First-principles data

crystal & symmetry & system & theory & remark & ²⁷Al quadrupolar coupling constant [MHz] & Voronoi spin population of the atom [electrons] \\
\hline
alpha-Al2O3 & R-3c & Y on Al's site next to interstitial O, charge -1, spin 1/2, about C1 symmetry, nucleus: Al with 6 O at 1.84 to 2.04 Å, 1.9 Å from the atom with the most spin & DD-PBE0 on HSE06 geometries & this charge is never the stable one & 5.24 & -0.005 \\
wurtzite AlN & P63mc & Ge on Al's site next to Hf on Al's site, charge -1, spin 1/2, about Cs symmetry, nucleus: Al with 4 N at 1.87 to 1.90 Å, 3.01 Å from the atom with the most spin, mean of 2 alike & r2SCAN on HSE06 geometries & - & -2.92 & 0.032 \\